DFT results

We ran DFT-r2SCAN on ZrSi$_3$O$_8$ [C2/m, No. 12] and found that its avg. NN distance at the Zr site (6 neighbors) is 2.057 Å.
When ZrTaS$_4$ [P2/m, No. 10] is calculated with PBE+D3(BJ), the avg. NN distance at the Zr site (6 neighbors) is 2.546 Å.